Calculated properties

Formula; Space group; Functional; Remark; Ratio of bulk to shear moduli (K/G); Longitudinal sound velocity [km/s]; Transverse wave speed c_T [km/s]; Average speed of sound [km/s]; Debye temperature [K]; Minimum lattice thermal conductivity [W/(m·K)]
Sc3CoBi; P21/m; r²SCAN; metallic, and in good metals electrons carry most of the heat; 2.17; 4.11; 2.20; 2.45; 262; 0.61
MgNi6Sn6; P6/mmm; r²SCAN; metallic, and in good metals electrons carry most of the heat; 2.64; 4.64; 2.33; 2.61; 307; 0.81
Bi4Sc2Sr3; C2/m; r²SCAN+rVV10; -; 1.93; 2.76; 1.53; 1.70; 155; 0.30
Fe7Ni2; P-3m1; r²SCAN; metallic, and in good metals electrons carry most of the heat; 2.10; 6.14; 3.31; 3.70; 486; 1.4
AuRu2Y4; R-3m; r²SCAN; metallic, and in good metals electrons carry most of the heat; 2.90; 4.11; 2.00; 2.24; 235; 0.56
MgMoO12P3Ti; R3c; r²SCAN+U; -; 2.50; 7.69; 3.93; 4.40; 565; 1.6
Mn2Ta3Ti; P4/mmm; r²SCAN; metallic, and in good metals electrons carry most of the heat; 2.08; 5.19; 2.81; 3.13; 377; 0.98
GaIn4Sn2; R-3m; r²SCAN; metallic, and in good metals electrons carry most of the heat; 4.60; 2.91; 1.19; 1.35; 133; 0.32